Calculated properties

Mo2Nb (#139) by SevenNet-0 (machine-learned potential) => stiffness matrix element C44 37.84 GPa, Poisson's ratio ν_H in the Hill approximation 0.427, polycrystalline longitudinal sound velocity 5.338 km/s, aggregate shear-wave velocity V_S 1.907 km/s, elastic-constant Debye temperature T_D 252.2 K
Fe2RuBiO6 (#146) by SevenNet-0 (machine-learned potential) => stiffness matrix element C44 39.93 GPa, Poisson's ratio ν_H in the Hill approximation 0.351, polycrystalline longitudinal sound velocity 4.816 km/s, aggregate shear-wave velocity V_S 2.308 km/s, elastic-constant Debye temperature T_D 336.6 K
MoWS6 (P4mm) by PET-MAD-S 1.6 (machine-learned potential) (remark: doubtful: it relaxed to a cell whose proportions differ from the given one's by over 8%) => stiffness matrix element C44 9.71 GPa, Poisson's ratio ν_H in the Hill approximation 0.274, polycrystalline longitudinal sound velocity 4.675 km/s, aggregate shear-wave velocity V_S 2.610 km/s, elastic-constant Debye temperature T_D 284.5 K
FeCoSc2O6 (#146) by PET-OMat-S (machine-learned potential) => stiffness matrix element C44 89.79 GPa
GaBPAs (#156) by PET-MAD-S 1.6 (machine-learned potential) => stiffness matrix element C44 60.90 GPa, Poisson's ratio ν_H in the Hill approximation 0.215, empirical-model Hv 10.34 GPa, polycrystalline longitudinal sound velocity 6.401 km/s, aggregate shear-wave velocity V_S 3.855 km/s, elastic-constant Debye temperature T_D 495.6 K
SnGeSeTe (#123) by LDA => stiffness matrix element C44 21.29 GPa, Poisson's ratio ν_H in the Hill approximation 0.231, polycrystalline longitudinal sound velocity 4.111 km/s, aggregate shear-wave velocity V_S 2.432 km/s, elastic-constant Debye temperature T_D 271.7 K
Sc6GaN7 (R-3m) by PET-OMAD-S+D3(BJ) (machine-learned potential) => stiffness matrix element C44 127.2 GPa, Poisson's ratio ν_H in the Hill approximation 0.224, polycrystalline longitudinal sound velocity 9.154 km/s, aggregate shear-wave velocity V_S 5.458 km/s, elastic-constant Debye temperature T_D 818.8 K
SnSi5 (#156) by PET-OMat-S (machine-learned potential) => stiffness matrix element C44 41.88 GPa, Poisson's ratio ν_H in the Hill approximation 0.234, empirical-model Hv 7.167 GPa, polycrystalline longitudinal sound velocity 6.579 km/s, aggregate shear-wave velocity V_S 3.874 km/s, elastic-constant Debye temperature T_D 451.6 K
PtRuWTi (#99) by PET-OMat-S (machine-learned potential) => stiffness matrix element C44 84.86 GPa, Poisson's ratio ν_H in the Hill approximation 0.369
delta-GaSe (#186) by MACE-MPA-0+D3(BJ) (machine-learned potential) => stiffness matrix element C44 13.59 GPa
InGa3Te2Se2 (P3m1) by PET-OMat-S+D3(BJ) (machine-learned potential) => stiffness matrix element C44 8.74 GPa
Co3TaLi4O8 (#166) by MACE-MPA-0 (machine-learned potential) => stiffness matrix element C44 39.19 GPa, Poisson's ratio ν_H in the Hill approximation 0.311, polycrystalline longitudinal sound velocity 5.771 km/s, aggregate shear-wave velocity V_S 3.024 km/s, elastic-constant Debye temperature T_D 473.2 K